DFT results

Q: What does r²SCAN ΔSCF on r²SCAN+rVV10 geometries give for a Cl atom (bonded to Si; accepting 2 H bonds from O) of intact adsorbed SiH3Cl on amorphous Al2O3 bearing 7.2 OH groups per square nanometer (surface coverage 0.90 nm⁻²) (remark: not checked against measurements; one small patch, and a learned potential made the glass; the surface is metastable, as it has a lower form; a bond of the surface opens)?
A: The Cl 2p3/2 core-level shift (CLS) from the line of Cl bound to Si in gas-phase SiH3Cl is -2.84 eV, the initial-state component of the Cl 2p3/2 binding energy shift with respect to Cl bound to Si in gaseous SiH3Cl is -1.45 eV and the final-state contribution to the Cl 2p3/2 core-level shift relative to Cl bonded to Si in gas-phase SiH3Cl is -1.39 eV.

Task: estimate the RPBE ΔSCF on r²SCAN+rVV10 geometries result for a Cl atom (bonded to Si, and to Ru of the surface) of intact adsorbed SiMe3Cl on 0.25 ML O(hcp)/Ru(0001)-(2×2) (surface coverage 0.99 nm⁻²) (remark: not checked against measurements; at best metastable, as a reacted form is lower).
Answer: core-level Cl 2p3/2 binding-energy shift (relative to Cl bonded to Si in gaseous SiMe3Cl, after adding the adsorbate-free surface's work function) -0.65 eV

Q: What does r²SCAN ΔSCF on r²SCAN+rVV10 geometries give for a Cl atom (in Cl4W; bonded to W; Cl-W 2.29 Å; one of 2 alike) of the adsorbed product of the step O-H* + WCl5 → O-WCl4* + HCl on α-cristobalite SiO2(101) with 4.9 single silanols per nm² (coverage 0.61 per nm²) (remark: not checked against measurements; the product may have lower forms)?
A: The Cl 2p3/2 core-level shift (CLS) from the line of Cl bound to H in gas-phase HCl is -2.49 eV, the initial-state component of the Cl 2p3/2 binding energy shift with respect to Cl bound to H in gaseous HCl is 0.05 eV and the final-state contribution to the Cl 2p3/2 core-level shift relative to Cl bonded to H in gas-phase HCl is -2.54 eV.

Q: What does PBEsol ΔSCF on r²SCAN+rVV10 geometries give for a Cl atom (in Cl3Hf; bonded to Hf; one of 3 alike) of the adsorbed product of the step O-H* + HfCl4 → O-HfCl3* + HCl on AlN(10-10), with one OH on each top Al and one H on each top N (coverage 1.08 per nm²) (remark: not checked against measurements; the surface is metastable, as it has a lower form; the product may have lower forms)?
A: The Cl 2p3/2 core-level shift (CLS) from the line of Cl bound to Hf in gas-phase HfCl4 is -2.69 eV.

Q: What does r²SCAN ΔSCF on r²SCAN+rVV10 geometries give for a Cl atom (bonded to Al and 2 Ru of the surface) of reacted SiCl2 (split into ClSi (on Al and Ru) and Cl (on Al and Ru)) on bare RuAl(110) (coverage 1.00 per nm²) (remark: not checked against measurements; other products may be lower)?
A: The Cl 2p3/2 core-electron binding energy shift (ΔCEBE) relative to Cl bound to Si in an isolated SiCl2 molecule once the adsorbate-free substrate's work function is added is -2.56 eV, the initial-state part of BE(Cl 2p3/2) + Φ(adsorbate-free surface) − BE(2p3/2 of Si-bonded Cl in SiCl2 gas) is 0.53 eV and the Cl 2p3/2 BE shift due to final-state effects, referenced to Cl bound to Si in SiCl2 vapor (WF of the adsorbate-free surface added to the BE) is -3.09 eV.

Task: estimate the RPBE ΔSCF on r²SCAN+rVV10 geometries result for a Cl atom (bonded to 3 Mo of the surface) of adsorbed atomic Cl on Mo(110), with half a layer of O in threefold hollows (2×1) (coverage 0.89 per nm²) (remark: not checked against measurements).
Answer: Cl 2p3/2 core-electron binding energy shift (ΔCEBE) relative to Cl bound to H in an isolated HCl molecule once the adsorbate-free substrate's work function is added -3.54 eV

Task: estimate the RPBE ΔSCF on r²SCAN+rVV10 geometries result for a Cl atom (in Cl3Ti; bonded to Ti; accepting an H bond from N; Cl-Ti 2.43 Å) of the adsorbed product of the step N-H* + TiCl4 → N-TiCl3* + HCl on TiN(111) with a full NH adlayer extending the nitrogen sublattice (surface coverage 1.08 nm⁻²) (remark: not checked against measurements; an idealized termination; the product may have lower forms).
Answer: Cl 2p3/2 core-electron binding energy shift (ΔCEBE) relative to Cl bound to Ti in an isolated TiCl4 molecule once the adsorbate-free substrate's work function is added -6.02 eV

Task: estimate the PBEsol ΔSCF on r²SCAN+rVV10 geometries result for a Cl atom (in Cl4Ta; bonded to Ta, and to Ir of the surface; Cl-Ta 2.79 Å, Cl-surface Ir 2.37 Å) of reacted TaCl5 (split into Cl4Ta (on Ir and O) and Cl (on Ir)) on Ir(111), with a quarter layer of O in fcc hollows (2×2) (coverage 0.98 per nm²) (remark: not checked against measurements; other products may be lower).
Answer: core-level shift (CLS) of Cl 2p3/2, after addition of the surface's pre-adsorption work function, with respect to the mean over the distinct Cl atoms bound to Ta in the free TaCl5 molecule -2.50 eV